DFT results

Calculations on a BaSrNCl(11-20) slab (space group R3m) (11.8 Å film) with HSE06 yield a nearest-neighbor distance averaged over all atoms of 2.603 Å, a separation of the film's two opposite outermost atomic planes of 10.39 Å and a shortest interatomic distance of 2.397 Å.

Calculations on a neutral Ba self-interstitial in Ba2CdSe2F2 (space group P-4m2) (28-atom cell) with DD-r2SCANH yield a calculated energy separation between the highest filled and lowest empty states of 2.198 eV.

Calculations on Ba2RhIr3Sn4 (space group P-4m2) with r2SCAN yield an a of 4.630 Å and a c-axis lattice parameter of 10.88 Å.

Calculations on substitutional Ge on the Mn site in Rb2MnF5 (space group P4/mmm) (1 in 4) with HISS yield a calculated energy separation between the highest filled and lowest empty states of 3.354 eV, a cell spin magnetic moment of 5 μB and a largest local magnetic moment (spin contribution) of 4.393 μB.

Calculations on the (11-20) surface of MoPd3 (space group R-3m) (11.0 Å film) with r2SCAN yield a calculated VBM–CBM gap of 0.00 eV.

With HSE12, we obtain for the (100) surface of SrMnGe (space group P4/nmm) (9.9 Å film) a calculated VBM–CBM gap of 0.00 eV.

With PBEsol, we obtain for BaScTe3 (space group C2/m) a m_e* of 0.51 m_0.

With r2SCAN+D3(BJ), we obtain for a MoRh2(100) slab (space group Pnma) (7.1 Å film) an E_surf of 3.29 J/m^2.

Calculations on a (11-20) film of Ba2Pt (about 9 Å thick, with Co for the outermost Pt) with HSE06 yield a calculated VBM–CBM gap of 0.00 eV.

With PBEsol, we obtain for LiMnPt2Sn2 (space group P-4m2) a calculated VBM–CBM gap of 0.00 eV.

With r2SCAN+rVV10, we obtain for a MnIr2Ni6(001) slab (space group P-1) (5.4 Å film) (remark: not the ground state) a near-Fermi-level density of states (DOS, window half-width ≈ 0.2 eV) of 0.821 states/eV per atom, a DOS spin polarization near E_F of -28.02 % and a largest local magnetic moment (spin contribution) of 3.500 μB.

Calculations on 2H-SrNiO3 with HISS+SOC yield a volume of 11.7 Å³ per atom.